First-principles data

* CaPt4Ge2 (P42/mnm, no. 136): r2SCAN interband ε2 (0.5 eV) 58, interband ε2 (0.75 eV) 43, interband ε2 (1 eV) 29, interband ε2 (1.25 eV) 20, interband ε2 (1.5 eV) 24, interband ε2 (2 eV) 22